{"compound": "bare α-Al2O3(0001)", "system": "reaction WF5* → WF4* + F* (further dissociation; following WF6 → WF5* + F*; the grafted W is bonded to three O of the surface), 1.37 nm² cell", "method": "transition-state theory on ωB97M-V//r²SCAN+rVV10", "remark": "not checked against measurements; a lower path may exist; the starting surface has a lower form", "log10 of the rate constant of crossing the barrier in s⁻¹ (100 °C)": 11.8, "log10 of the rate constant of crossing the barrier in s⁻¹ (200 °C)": 12.0}
{"compound": "amorphous SiO2 with 4.1 OH per nm²", "system": "reaction O-H* + O-Ta(NtBu)(NMe2)2* → (O)2Ta(NtBu)(NMe2)* + HNMe2 (later ligand exchange; following O-H* + Ta(NtBu)(NMe2)3 → O-Ta(NtBu)(NMe2)2* + HNMe2; the grafted Ta is bonded to one O of the surface), 1.45 nm² cell", "method": "transition-state theory on r²SCAN+rVV10", "remark": "this method missed its lab check on barriers; may be largely strain; one patch of a glass that a learned potential made", "log10 of the rate constant of crossing the barrier in s⁻¹ (100 °C)": 6.7, "log10 of the rate constant of crossing the barrier in s⁻¹ (200 °C)": 7.8, "log10 of the rate constant of crossing the barrier in s⁻¹ (300 °C)": 8.5, "log10 of the rate constant of crossing the barrier in s⁻¹ (400 °C)": 9.0}
{"compound": "AlSb (110) surface, otherwise clean", "system": "reaction H* + H* → H2(g) (recombinative desorption) at two bonded surface atoms (Al-H and Sb-H), surface supercell of 1.61 nm²", "method": "transition-state theory on HSE06-D3(BJ)//r²SCAN+rVV10", "remark": "r2SCAN+rVV10 missed its lab check on barriers", "log10 of the rate constant of crossing the barrier in s⁻¹ (400 °C)": 5.3, "log10 of the rate constant of crossing the barrier in s⁻¹ (550 °C)": 6.7, "log10 of the rate constant of crossing the barrier in s⁻¹ (700 °C)": 7.7}
{"compound": "β-Si3N4(0001) with 6.0 NH2 and 6.0 NH per nm²", "system": "reaction N-Ti(NMe2)3* + NH3 + NH3 → N-Ti(NH2)(NMe2)2* + HNMe2 + NH3 (co-reactant's ligand exchange; following N-H* + Ti(NMe2)4 → N-Ti(NMe2)3* + HNMe2; the grafted Ti is bonded to one NH of the surface), 1.50 nm² cell", "method": "transition-state theory on r²SCAN+rVV10", "remark": "this method missed its lab check on barriers", "log10 of the rate constant of crossing the barrier in s⁻¹ (from the adsorbed state, 100 °C)": 0.9, "log10 of the rate constant of crossing the barrier in s⁻¹ (from the adsorbed state, 200 °C)": 3.0, "log10 of the rate constant of crossing the barrier in s⁻¹ (from the adsorbed state, 300 °C)": 4.4, "log10 of the rate constant of crossing the barrier in s⁻¹ (from the adsorbed state, 400 °C)": 5.4}